Within PBEsol, zinc-blende cadmium selenide (F-43m, no. 216) (+2.4% biaxial strain in the (001) plane, other dimensions held) is found to have an energy relative to the unstrained cell of 9.567 meV/atom and a mean in-plane stress, positive in tension of 2.384 GPa.